When WCrB8 in C2/m is calculated with LDA (remark: doubtful: it includes the strain energy of another functional's geometry), the formation energy per atom is -0.2 eV per atom.